Computed values

When SiH adsorbed on Si-terminated TiSi(210) (axes b < c < a) is calculated with optB88-vdW//rev-vdW-DF2 (remark: the same calculation in rev-vdW-DF2 missed its lab check), the formation energy referenced to gas-phase SiH4 and H2 is -0.06 eV.

We ran rev-vdW-DF2 on PH adsorbed on the (111) facet of NiSi2 with Si as the terminating layer (remark: this method missed its lab check) and found that its formation energy referenced to gas-phase PH3 and H2 is -0.63 eV.

We ran RPBE//rev-vdW-DF2 on Al(C2H5)Cp adsorbed on Al-terminated RuAl(100) (remark: the same calculation in rev-vdW-DF2 missed its lab check) and found that its E_form (ref. Al(s), CH4(g), H2(g)) is 8.23 eV.

We ran HSE06 on a near-interface V_O at the 4H-SiC(0001)/Al2O3 interface (5.3 Å into the amorphous Al2O3 from interface 2, the C face, (000-1), of 4H-SiC against Al2O3, at a site bonded to 3 Al, Fermi level at the VBM of 4H-SiC, against O2 molecules) (remark: one site in one model; a lower structure may be missing; not checked against measurements) and found that its E_form(q = +2) is 2.07 eV.